First-principles data

the dissociation of SiCl$_{3}$N(C(CH$_{3}$)(NCH$_{3}$))(CH$_{3}$)* into SiCl$_{2}$N(C(CH$_{3}$)(NCH$_{3}$))(CH$_{3}$)* and Cl* on Ni-terminated δ-Ni$_{2}$Si(100) (cell axes b < a < c) was studied in optB88-vdW//rev-vdW-DF2 (remark: not checked against measurements; a lower, chelated state may have been missed), where its ΔE of reaction with adsorbates at infinite separation equals -1.31 eV.

Within r2SCAN + dilute-defect thermodynamics, Cu$_{3}$Al (Pmmn) (off-stoichiometric with 0.2 at% extra Al, axes chosen so that a < b) (remark: this method missed its lab check on diffusion in compounds; a lower path may exist) is found to have a Q$_{eff}$ ∥ c (300 °C, Al antisite-vacancy pair, formation + migration) of 1.81 eV, a Q$_{eff}$ ∥ c (300 °C, Cu antisite-vacancy pair, formation + migration) of 3.34 eV and a Q$_{eff}$ for c-axis diffusion via divacancies at 300 °C, E$_{f}$ + E$_{m}$ of 3.58 eV.

Within GGA-PBEsol, SiC (P6$_{3}$mc) (4H, loaded perpendicular to the (0001) planes, transverse cell dimensions clamped) is found to have a tensile stress (true) at 18% extension of 46.4 GPa.

Within LDA on r2SCAN+rVV10 geometries, a (11$\bar{2}$0) slab in vacuum with 3 cation layers cleaved from bulk wurtzite AlN (space group P6_3mc) (pristine surface) (remark: not checked against measurements) is found to have a surface energy (mean of both faces) of 2.67 J m-2, an energy referenced to the bulk hexagonal wurtzite (P63mc) crystal of 1480.9 meV per cation and a magnitude of the vacuum-level offset between the two faces of 0.00 eV.